Computed values

Crystal; Symmetry; System; Theory; Result
LiLuNiPb; F-43m; -; MS2; cell volume per atom 17 Å3/atom
cubic TaCo2; Fd-3m; under uniaxial strain of -4.5% in the [111] direction; EAM (force field); "E_strained − E_unstrained 19.05 meV atom⁻¹; uniaxial stress σ (positive in tension) -10.42 GPa"
Mn3FeCo2Ni6; Pmm2; +1% biaxial strain in the (001) plane; PBEsol; cell volume per atom 11 Å3/atom
orthorhombic Fr9Bi2Sb; Immm; -2.25% (010) biaxial strain; HSE06; "lattice constant a 6.612 Å; unit cell dimension b 9.944 Å; unit cell dimension c 19.85 Å; ρ 6.481 g/cc; average nearest-neighbor distance ⟨dNN⟩ 4.102 Å; minimum first-shell coordination distance d_min of Fr 4.074 Å"
Bi4As2S3; P-3m1; -; HISS; calculated direct gap Eg,dir 1.211 eV
tetragonal Y2CoNi3Si4; P-4m2; +0.5% (100) biaxial strain; PBEsol; cell volume per atom 14 Å3/atom
tetragonal ordered BeSe0.5S0.5; P-4m2; -; r²SCAN; cell volume per atom 16 Å3/atom
face-centered cubic aluminum; -; -; LDA; "density of states N(E) averaged over approximately EF ± 0.2 eV 0.385 states/eV per atom; avg. Fermi velocity vF 14.97 10⁵ m/s"